compound & space group & theory & remark & electronic density of states near the Fermi level (within about 0.4 eV) [states/eV per atom] \\
\hline
hexagonal SnMoTe$_4$ & P-6m2, hexagonal & r2SCAN+rVV10 & doubtful & 0.373 \\